Compound	Symmetry	Theory	Formation energy per atom [eV/atom]
hexagonal Sc$_{2}$BiSe	P6$_{3}$/mmc	r²SCAN+rVV10	-1.34
hexagonal LiSrCd$_{4}$	P-6m2	r2SCAN	-0.29
rhombohedral Ta$_{3}$Pd$_{2}$	R-3m	r²SCAN+rVV10	-0.05
monoclinic Sr$_{2}$TiO(AsO$_{4}$)$_{2}$	P2$_{1}$/c	HSE06	-2.38